{"formula": "Al₃N₅Sr₃", "sg": "P1̄, #2", "case": "holes in the valence band", "xc": "r2SCAN+SOC", "Seebeck coefficient at 300 K (doping 1e+18 per cm³) [μV/K]": 680, "Seebeck coefficient at 300 K (doping 1e+19 per cm³) [μV/K]": 482, "Seebeck coefficient at 300 K (doping 1e+20 per cm³) [μV/K]": 285, "Seebeck coefficient at 300 K (doping 1e+21 per cm³) [μV/K]": 94}
{"formula": "AlBCu₂S₄", "sg": "I4̄, #82", "case": "holes in the valence band", "xc": "r2SCAN+SOC", "Seebeck coefficient at 300 K (doping 1e+18 per cm³) [μV/K]": 616, "Seebeck coefficient at 300 K (doping 1e+19 per cm³) [μV/K]": 420, "Seebeck coefficient at 300 K (doping 1e+20 per cm³) [μV/K]": 246, "Seebeck coefficient at 300 K (doping 1e+21 per cm³) [μV/K]": 122}
{"formula": "Ca3BN3", "sg": "P4/mmm", "case": "holes", "xc": "HSE06+SOC", "Seebeck coefficient at 300 K (doping 1e+18 per cm³) [μV/K]": 594, "Seebeck coefficient at 300 K (doping 1e+19 per cm³) [μV/K]": 397, "Seebeck coefficient at 300 K (doping 1e+20 per cm³) [μV/K]": 203, "Seebeck coefficient at 300 K (doping 1e+21 per cm³) [μV/K]": 41}
{"formula": "O₃Pb₂", "sg": "Cmcm, #63", "case": "n-type conduction", "xc": "HSE06+SOC", "Seebeck coefficient at 300 K (doping 1e+18 per cm³) [μV/K]": -394, "Seebeck coefficient at 300 K (doping 1e+19 per cm³) [μV/K]": -204, "Seebeck coefficient at 300 K (doping 1e+20 per cm³) [μV/K]": -65}
{"formula": "O₈RbS₂Tl", "sg": "R32, #155", "case": "holes in the valence band", "xc": "HSE06+SOC", "Seebeck coefficient at 300 K (doping 1e+18 per cm³) [μV/K]": 687, "Seebeck coefficient at 300 K (doping 1e+19 per cm³) [μV/K]": 489, "Seebeck coefficient at 300 K (doping 1e+20 per cm³) [μV/K]": 296, "Seebeck coefficient at 300 K (doping 1e+21 per cm³) [μV/K]": 126}
{"formula": "GaK₂NaP₂", "sg": "Ibam, #72", "case": "n-type conduction", "xc": "HSE06+SOC", "Seebeck coefficient at 300 K (doping 1e+18 per cm³) [μV/K]": -515, "Seebeck coefficient at 300 K (doping 1e+19 per cm³) [μV/K]": -320, "Seebeck coefficient at 300 K (doping 1e+20 per cm³) [μV/K]": -147, "Seebeck coefficient at 300 K (doping 1e+21 per cm³) [μV/K]": -79}
{"formula": "B₄F₂O₆Sr", "sg": "P1̄, #2", "case": "holes in the valence band", "xc": "HSE06+SOC", "remark": "The holes are so heavy that they may hop rather than move in bands, which the calculation assumes", "Seebeck coefficient at 300 K (doping 1e+18 per cm³) [μV/K]": 813, "Seebeck coefficient at 300 K (doping 1e+19 per cm³) [μV/K]": 615, "Seebeck coefficient at 300 K (doping 1e+20 per cm³) [μV/K]": 416, "Seebeck coefficient at 300 K (doping 1e+21 per cm³) [μV/K]": 216}
{"formula": "Cs₄O₅Sb₂", "sg": "Cm, #8", "case": "holes in the valence band", "xc": "HSE06+SOC", "Seebeck coefficient at 300 K (doping 1e+18 per cm³) [μV/K]": 625, "Seebeck coefficient at 300 K (doping 1e+19 per cm³) [μV/K]": 428, "Seebeck coefficient at 300 K (doping 1e+20 per cm³) [μV/K]": 245, "Seebeck coefficient at 300 K (doping 1e+21 per cm³) [μV/K]": 96}
{"formula": "Ag₂BGaS₄", "sg": "I4̄, #82", "case": "n-type conduction", "xc": "r2SCAN+SOC", "Seebeck coefficient at 300 K (doping 1e+18 per cm³) [μV/K]": -301, "Seebeck coefficient at 300 K (doping 1e+19 per cm³) [μV/K]": -126, "Seebeck coefficient at 300 K (doping 1e+20 per cm³) [μV/K]": -34}
{"formula": "AgGeRhS₄", "sg": "Imma, #74", "case": "holes in the valence band", "xc": "r2SCAN+SOC", "remark": "The undoped crystal's own electrons and holes change the coefficient by 10 μV/K or more up to 10¹⁹ per cm³ at 900 K, and the second set's often at heavier doping and lower temperature too. Those values hang on the gap, and on giving electrons and holes the same relaxation time. r2SCAN usually makes a gap too narrow. HSE06 gives these bands a gap of 1.52 eV", "Seebeck coefficient at 300 K (doping 1e+18 per cm³) [μV/K]": 564, "Seebeck coefficient at 300 K (doping 1e+19 per cm³) [μV/K]": 368, "Seebeck coefficient at 300 K (doping 1e+20 per cm³) [μV/K]": 188, "Seebeck coefficient at 300 K (doping 1e+21 per cm³) [μV/K]": 86}
{"formula": "HfMgN₂", "sg": "I4₁/amd, #141", "case": "n-type conduction", "xc": "HSE06+SOC", "Seebeck coefficient at 300 K (doping 1e+18 per cm³) [μV/K]": -363, "Seebeck coefficient at 300 K (doping 1e+19 per cm³) [μV/K]": -176, "Seebeck coefficient at 300 K (doping 1e+20 per cm³) [μV/K]": -50}
{"formula": "defect chalcopyrite Al₂HgTe₄", "case": "holes in the valence band", "xc": "r2SCAN+SOC", "Seebeck coefficient at 300 K (doping 1e+18 per cm³) [μV/K]": 403, "Seebeck coefficient at 300 K (doping 1e+19 per cm³) [μV/K]": 230, "Seebeck coefficient at 300 K (doping 1e+20 per cm³) [μV/K]": 128, "Seebeck coefficient at 300 K (doping 1e+21 per cm³) [μV/K]": 51}
{"formula": "AsBa₄OP", "sg": "Cmcm, #63", "case": "holes in the valence band", "xc": "r2SCAN+SOC", "remark": "The undoped crystal's own electrons and holes change the coefficient by 10 μV/K or more up to 10¹⁸ per cm³ at 900 K, and the second set's often at heavier doping and lower temperature too. Those values hang on the gap, and on giving electrons and holes the same relaxation time. r2SCAN usually makes a gap too narrow. HSE06 gives these bands a gap of 1.19 eV", "Seebeck coefficient at 300 K (doping 1e+18 per cm³) [μV/K]": 424, "Seebeck coefficient at 300 K (doping 1e+19 per cm³) [μV/K]": 240, "Seebeck coefficient at 300 K (doping 1e+20 per cm³) [μV/K]": 130, "Seebeck coefficient at 300 K (doping 1e+21 per cm³) [μV/K]": 70}
{"formula": "AlCaHSi", "sg": "P3m1, #156", "case": "holes in the valence band", "xc": "HSE06+SOC", "Seebeck coefficient at 300 K (doping 1e+18 per cm³) [μV/K]": 385, "Seebeck coefficient at 300 K (doping 1e+19 per cm³) [μV/K]": 198, "Seebeck coefficient at 300 K (doping 1e+20 per cm³) [μV/K]": 68}
{"formula": "NbO₄Sc", "sg": "Pnc2, #30", "case": "n-type conduction", "xc": "HSE06+SOC", "Seebeck coefficient at 300 K (doping 1e+18 per cm³) [μV/K]": -676, "Seebeck coefficient at 300 K (doping 1e+19 per cm³) [μV/K]": -479, "Seebeck coefficient at 300 K (doping 1e+20 per cm³) [μV/K]": -287, "Seebeck coefficient at 300 K (doping 1e+21 per cm³) [μV/K]": -129}
{"formula": "hexagonal Ge2Sb2Te5", "sg": "P-3m1", "case": "electrons", "xc": "HSE06+SOC", "Seebeck coefficient at 300 K (doping 1e+18 per cm³) [μV/K]": -310, "Seebeck coefficient at 300 K (doping 1e+19 per cm³) [μV/K]": -169, "Seebeck coefficient at 300 K (doping 1e+20 per cm³) [μV/K]": -68, "Seebeck coefficient at 300 K (doping 1e+21 per cm³) [μV/K]": -60}
{"formula": "PtTaTe₅", "sg": "Cmcm, #63", "case": "n-type conduction", "xc": "r2SCAN+SOC", "remark": "The undoped crystal's own electrons and holes change the coefficient by 10 μV/K or more up to 10²⁰ per cm³ at 300 K, up to 10²⁰ at 600 K and up to 10²¹ at 900 K, and the second set's often at heavier doping and lower temperature too. Those values, of which some even have their sign reversed, hang on the overlap, and on giving electrons and holes the same relaxation time. r2SCAN can close a real gap", "Seebeck coefficient at 300 K (doping 1e+18 per cm³) [μV/K]": 4, "Seebeck coefficient at 300 K (doping 1e+19 per cm³) [μV/K]": 4, "Seebeck coefficient at 300 K (doping 1e+20 per cm³) [μV/K]": 5, "Seebeck coefficient at 300 K (doping 1e+21 per cm³) [μV/K]": 5}
{"formula": "rhombohedral DyFO", "case": "n-type conduction", "xc": "r2SCAN+SOC", "Seebeck coefficient at 300 K (doping 1e+18 per cm³) [μV/K]": -661, "Seebeck coefficient at 300 K (doping 1e+19 per cm³) [μV/K]": -463, "Seebeck coefficient at 300 K (doping 1e+20 per cm³) [μV/K]": -264, "Seebeck coefficient at 300 K (doping 1e+21 per cm³) [μV/K]": -78}
{"formula": "Se₂Te", "sg": "P2₁, #4", "case": "n-type conduction", "xc": "r2SCAN+SOC", "remark": "The undoped crystal's own electrons and holes change the coefficient by 10 μV/K or more up to 10¹⁹ per cm³ at 900 K, and the second set's often at heavier doping and lower temperature too. Those values hang on the gap, and on giving electrons and holes the same relaxation time. r2SCAN usually makes a gap too narrow. HSE06 gives these bands a gap of 1.25 eV", "Seebeck coefficient at 300 K (doping 1e+18 per cm³) [μV/K]": -503, "Seebeck coefficient at 300 K (doping 1e+19 per cm³) [μV/K]": -312, "Seebeck coefficient at 300 K (doping 1e+20 per cm³) [μV/K]": -157, "Seebeck coefficient at 300 K (doping 1e+21 per cm³) [μV/K]": -51}
{"formula": "MgSiF6", "sg": "R-3", "case": "holes", "xc": "r2SCAN+SOC", "remark": "The holes are so heavy that they may hop rather than move in bands, which the calculation assumes", "Seebeck coefficient at 300 K (doping 1e+18 per cm³) [μV/K]": 856, "Seebeck coefficient at 300 K (doping 1e+19 per cm³) [μV/K]": 658, "Seebeck coefficient at 300 K (doping 1e+20 per cm³) [μV/K]": 460, "Seebeck coefficient at 300 K (doping 1e+21 per cm³) [μV/K]": 267}
{"formula": "KO₃Pd₂", "sg": "R3̄m, #166", "case": "holes in the valence band", "xc": "r2SCAN+SOC", "remark": "The undoped crystal's own electrons and holes change the coefficient by 10 μV/K or more up to 10¹⁹ per cm³ at 600 K and up to 10²⁰ at 900 K, and the second set's often at heavier doping and lower temperature too. Those values hang on the gap, and on giving electrons and holes the same relaxation time. r2SCAN usually makes a gap too narrow. HSE06 gives these bands a gap of 1.71 eV", "Seebeck coefficient at 300 K (doping 1e+18 per cm³) [μV/K]": 590, "Seebeck coefficient at 300 K (doping 1e+19 per cm³) [μV/K]": 392, "Seebeck coefficient at 300 K (doping 1e+20 per cm³) [μV/K]": 197, "Seebeck coefficient at 300 K (doping 1e+21 per cm³) [μV/K]": 56}
{"formula": "Na₃OS₃V", "sg": "Cmc2₁, #36", "case": "n-type conduction", "xc": "r2SCAN+SOC", "remark": "The electrons are so heavy that they may hop rather than move in bands, which the calculation assumes", "Seebeck coefficient at 300 K (doping 1e+18 per cm³) [μV/K]": -731, "Seebeck coefficient at 300 K (doping 1e+19 per cm³) [μV/K]": -533, "Seebeck coefficient at 300 K (doping 1e+20 per cm³) [μV/K]": -336, "Seebeck coefficient at 300 K (doping 1e+21 per cm³) [μV/K]": -147}
{"formula": "Ag2BeSnSe4", "sg": "I-4", "case": "holes", "xc": "r2SCAN+SOC", "remark": "The undoped crystal's own electrons and holes change the coefficient by 10 μV/K or more up to 10¹⁸ per cm³ at 900 K, and the second set's often at heavier doping and lower temperature too. Those values hang on the gap, and on giving electrons and holes the same relaxation time. r2SCAN usually makes a gap too narrow. HSE06 gives these bands a gap of 1.39 eV", "Seebeck coefficient at 300 K (doping 1e+18 per cm³) [μV/K]": 511, "Seebeck coefficient at 300 K (doping 1e+19 per cm³) [μV/K]": 320, "Seebeck coefficient at 300 K (doping 1e+20 per cm³) [μV/K]": 169, "Seebeck coefficient at 300 K (doping 1e+21 per cm³) [μV/K]": 89}
{"formula": "cubic AlF₃", "case": "n-type conduction", "xc": "HSE06+SOC", "Seebeck coefficient at 300 K (doping 1e+18 per cm³) [μV/K]": -418, "Seebeck coefficient at 300 K (doping 1e+19 per cm³) [μV/K]": -226, "Seebeck coefficient at 300 K (doping 1e+20 per cm³) [μV/K]": -75}